Calculated properties

- CuPt-ordered Ga₀.₅Al₀.₅As (space group R3m), +1.5% uniaxial strain along [0001]: LDA mean electron effective mass 0.06 electron masses
- Sb₂Ti₂O₇ (space group Fd3̄m), on the lattice of Sb2Sn2O7: RPBE mean electron effective mass 0.74 electron masses